HISS predicts that monoclinic NaTmS2O8(010) (P21/m) (10.3 Å film) has an ionization energy of 9.5 eV.
r2SCAN meta-GGA gives tetragonal Hg3ZnTe4(100) (I-42m) (6.4 Å film) (remark: doubtful: the cells may differ in a second way, such as a distortion that only some of them made, so their differences needn't come from the stated change) an ionization energy of 5.6 eV.
HISS+SOC gives the (11-20) surface of RbZnP (P-6m2) (8.1 Å film) an ionization energy of 3.8 eV.
HSE06 hybrid DFT predicts that orthorhombic Pb4SnS4Se(010) (Imm2) (11.8 Å film) has an ionization energy of 4.6 eV.
TASK predicts that a 2D sheet of monoclinic ZrS2I2 (C2/m) (4 layers) has an ionization energy of 6.3 eV.
DFT (PBEsol) gives the (10-10) surface of Ga6P5As (P31m) (5.8 Å film) an ionization energy of 5.6 eV.
r2SCAN meta-GGA predicts that the (001) surface of Zr2TiO6 (P42/mnm) (14.1 Å film) has an ionization energy of 4.8 eV.
DFT (PBEsol) predicts that orthorhombic TlI3(001) (Pnma) (19.1 Å film) has an ionization energy of 6.1 eV.
MS-PBEl predicts that a 2D sheet of monoclinic ZrS3 (P21/m) (2 layers) has an ionization energy of 6.1 eV.
r2SCAN meta-GGA gives cubic UN2(111) (Fm-3m) (9.0 Å film) an ionization energy of 5.6 eV.
rVV10 gives rhombohedral Rb2K2BeAs2(11-20) (R-3m) (14.2 Å film) an ionization energy of 2.8 eV.
r2SCAN meta-GGA gives orthorhombic CdHg4STe4(100) (Imm2) (9.0 Å film) an ionization energy of 5.3 eV.
HSE06 hybrid DFT gives trigonal ScAlN2(11-20) (P3m1) (8.3 Å film) an ionization energy of 5.1 eV.
HISS predicts that monoclinic Y2Sc2AlN5(110) (C2/m) (12.1 Å film) has an ionization energy of 3.5 eV.
TASK predicts that the (100) surface of KSnH (Ama2) (7.0 Å film) has an ionization energy of 2.4 eV.
DFT (PBEsol) predicts that trigonal In3GaPAs3(11-20) (P3m1) (10.5 Å film) has an ionization energy of 5.1 eV.
r2SCAN meta-GGA predicts that rhombohedral BeZn4S3Te2(11-20) (R3m) (3.9 Å film) has an ionization energy of 6.1 eV.
HISS predicts that the (100) surface of Sr2MnTeO6 (I4/m) (11.2 Å film) (remark: not the ground state) has an ionization energy of 6.7 eV.
DFT-LDA predicts that the (010) surface of Si (P21/m) (7.7 Å film, hydrogen-capped) has an ionization energy of 5.2 eV.
HSE06 hybrid DFT predicts that tetragonal Ca4GeS5(100) (I4) (8.9 Å film) has an ionization energy of 4.7 eV.
DFT (PBEsol) predicts that tetragonal AgZnPS4(100) (I-4) (11.3 Å film) has an ionization energy of 6.1 eV.
sX-LDA predicts that a sheet of ZrPtSSe3 (Cm) (2 layers) (remark: doubtful) has an ionization energy of 5.7 eV.
LAK gives orthorhombic LuAlO3(001) (10.2 Å film) an ionization energy of 6.5 eV.
DFT (PBEsol) gives monoclinic MgZn3SeTe3(010) (Cm) (10.7 Å film) an ionization energy of 5.4 eV.